Task: estimate the ωB97M-V/C-PCM//B3LYP-D4 result for the aqueous cleavage of the Ge-O bond of Ge(OH)3-OGe(OH)3 (a cluster model of GeO2) by oxalic acid (3 further explicit waters, etchant at 1 mol/L, associative path) (remark: this method missed its lab check; the vibrations don't confirm a saddle).
Answer: ΔG(TS6, Ge–O cleavage) vs. separated reactants at 25 °C 41.5 kJ/mol